DFT results

[HSE] orthoenstatite-type MgGeO3, biaxially strained by -2.25% in the (001) plane, cell otherwise fixed: average nearest-neighbour interatomic distance = 1.775 Å, minimum first-shell coordination distance d_min of O = 1.694 Å, d_max from O to its first coordination shell = 1.794 Å
[r²SCAN] PdZn8 in I4/mmm, with the lattice vectors of PdAu8: average nearest-neighbour interatomic distance = 2.836 Å, mean distance between the zinc site and the 12 closest atoms = 2.905 Å
[HSE] Mg2Hg2SSe3 in R3m, +1.5% [1-100] uniaxial strain, lateral dimensions fixed: average nearest-neighbour interatomic distance = 2.577 Å, minimum first-shell coordination distance d_min of Se = 2.588 Å, d_max from Se to its first coordination shell = 2.682 Å
[r²SCAN] Y12AlSn3 in P4/mmm, +2.25% shear deformation between [110] and [001]: average nearest-neighbour interatomic distance = 3.374 Å, minimum first-shell coordination distance d_min of Y = 3.348 Å, d_max from Y to its first coordination shell = 3.459 Å
[r²SCAN] Ba3In2O6 in I4/mmm, biaxially strained by -2.4% in the (001) plane, cell otherwise fixed: average nearest-neighbour interatomic distance = 2.232 Å, minimum first-shell coordination distance d_min of O = 2.087 Å, d_max from O to its first coordination shell = 2.095 Å
[r²SCAN] Ba4Ti3O10 in I4/mmm, with the lattice vectors of Ba4Ge3O10: average nearest-neighbour interatomic distance = 2.137 Å, mean distance between the titanium site and the 6 closest atoms = 1.971 Å
[r²SCAN] NaHg2GaSe3S in Cm, with the lattice vectors of AgHg2GaSe3S: average nearest-neighbour interatomic distance = 2.442 Å, mean distance between the sodium site and the 4 closest atoms = 2.724 Å
[HSE] Ga2SiSe in I-42d, +1.5% shear deformation between [100] and [001]: average nearest-neighbour interatomic distance = 2.424 Å, d_max from Ga to its first coordination shell = 2.566 Å
[GGA-PBEsol] AlWTiHf2N5 in Imm2, with the lattice vectors of CrWTiHf2N5: average nearest-neighbour interatomic distance = 2.120 Å, mean distance between the aluminum site and the 6 closest atoms = 2.079 Å
[r²SCAN] LaFeSi3 in I4mm, -4.5% uniaxial strain along [110], other dimensions held: average nearest-neighbour interatomic distance = 2.384 Å, minimum first-shell coordination distance d_min of Fe = 2.250 Å, d_max from Fe to its first coordination shell = 2.258 Å
[r²SCAN] CuNi2In in I-4m2, with the lattice vectors of PtNi2In: average nearest-neighbour interatomic distance = 2.699 Å, mean distance between the copper site and the 12 closest atoms = 2.705 Å
[GGA-PBEsol] Cs2HgSe2 in C2/m, biaxially strained by +2.4% in the (001) plane, cell otherwise fixed: average nearest-neighbour interatomic distance = 2.953 Å, minimum first-shell coordination distance d_min of Hg = 2.438 Å, d_max from Hg to its first coordination shell = 2.438 Å
[r²SCAN] Ba3CaTa4Ir4 in I4mm, +2.4% [100] uniaxial strain, lateral dimensions fixed: average nearest-neighbour interatomic distance = 2.892 Å, minimum first-shell coordination distance d_min of Ta = 2.574 Å, d_max from Ta to its first coordination shell = 2.598 Å
[r2SCAN+D3(BJ)] HfSnPtSe6 in P3m1, with the lattice vectors of TiSnPtSe6: average nearest-neighbour interatomic distance = 2.611 Å, mean distance between the hafnium site and the 6 closest atoms = 2.652 Å
[GGA-PBEsol] Ca2Se3 in P-1, on the lattice of Ba2Se3: average nearest-neighbour interatomic distance = 2.857 Å, mean distance between the calcium site and the 9 closest atoms = 3.394 Å
[r2SCAN+D3(BJ)] NbS2 in P-6m2, on the lattice of NbSe2: average nearest-neighbour interatomic distance = 2.509 Å, mean distance between the sulfur site and the 3 closest atoms = 2.509 Å